Calculated properties

r2SCAN+rVV10 gives a (213)-oriented CaLa₂S₄ surface [No. 122] a γ_surf of 0.92 J m⁻². r²SCAN predicts that the (110) surface of Y3GaC [Pm-3m] has a γ_surf of 1.27 J m⁻². r²SCAN gives the (001) surface of B11 TiAg [P4/nmm] a γ_surf of 0.96 J m⁻². r²SCAN predicts that a (112̄0)-oriented MgZnSn surface [No. 186] has a γ_surf of 0.67 J m⁻². r²SCAN gives the (100) surface of TiAl3-type Pd3In [I4/mmm] a γ_surf of 1.47 J m⁻². r²SCAN predicts that a (331)-oriented zinc-blende ZnTe surface (remark: may be polar) has a γ_surf of 0.47 J m⁻². As measured, ZnTe (F-43m) has a surface energy of 0.56 J/m² ((110) face, fracture energy, fracture experiments). r2SCAN+rVV10 predicts that the (101) surface of CuSi2P3 [Cc] has a γ_surf of 1.10 J m⁻². r²SCAN predicts that a (100)-oriented rock-salt MgTe surface has a γ_surf of 0.28 J m⁻². r2SCAN+U gives the (311) surface plane of zincochromite (ZnCr₂O₄) a γ_surf of 2.03 J m⁻². r²SCAN gives a (001)-oriented WMo surface [No. 65] a γ_surf of 3.27 J m⁻². r²SCAN predicts that a (010)-oriented BeGeN₂ surface [No. 26] has a γ_surf of 1.22 J m⁻². r²SCAN gives a (130)-oriented Hg₈Cd₇SnO₁₆ surface [No. 12] a γ_surf of 0.53 J m⁻². GGA-PBEsol predicts that a (111)-oriented V₅GeSi₂ surface [No. 140] has a γ_surf of 2.73 J m⁻². r²SCAN predicts that a (112)-oriented TbTi₂Ga₄ surface [No. 139] has a γ_surf of 1.46 J m⁻². r²SCAN predicts that a (011)-oriented Sc₅Ni₄Si₆ surface [No. 71] (spin polarization neglected) has a γ_surf of 1.62 J m⁻². r²SCAN gives the (210) surface of Cd4TeS3 [P-43m] (remark: perhaps lowered by a distortion) a γ_surf of 0.53 J m⁻². r²SCAN predicts that a (101̄)-oriented Na₃Mg₂SbO₆ surface [No. 12] has a γ_surf of 0.96 J m⁻². r²SCAN predicts that a (100)-oriented PbSi₇ surface [No. 215] has a γ_surf of 1.08 J m⁻². r²SCAN predicts that a (110)-oriented Ca₂Zn₅Si surface [No. 38] has a γ_surf of 0.98 J m⁻². r2SCAN+rVV10 predicts that the (102̄) surface plane of realgar (As₄S₄) has a γ_surf of 0.17 J m⁻². r²SCAN gives a (105)-oriented Sr₃Pd₄Sb₄ surface [No. 71] a γ_surf of 0.71 J m⁻². r²SCAN gives the (211) surface of MnCo7 [Im-3m] a γ_surf of 2.64 J m⁻². r2SCAN+rVV10 gives a (111)-oriented BaLu₂Te₄ surface [No. 62] a γ_surf of 0.72 J m⁻². r²SCAN predicts that a (012̄)-oriented Hf₁₄ZrOsO₃₂ surface [No. 1] (remark: may be polar) has a γ_surf of 1.60 J m⁻². r²SCAN predicts that the (21-31) surface of NdMgHg [P-62m] has a γ_surf of 1.03 J m⁻². r²SCAN predicts that the (110) surface of ScNi4Sn [F-43m] (no spin) has a γ_surf of 1.77 J m⁻². r²SCAN predicts that a (021)-oriented Sr₂Ni₉Ga surface [No. 65] has a γ_surf of 1.53 J m⁻². r²SCAN predicts that a (001)-oriented Li₃LaPd₂ surface [No. 12] has a γ_surf of 0.59 J m⁻². r²SCAN gives a (010)-oriented SrPd surface [No. 63] a γ_surf of 0.45 J m⁻². r²SCAN predicts that a (120)-oriented Ta₈B₁₁ surface [No. 44] has a γ_surf of 3.14 J m⁻². r²SCAN predicts that a (111)-oriented YIn₇Si₈O₂₈ surface [No. 5] has a γ_surf of 1.06 J m⁻². r2SCAN+rVV10 predicts that a (110)-oriented spinel CdIn₂Se₄ surface (remark: may be polar) has a γ_surf of 0.55 J m⁻².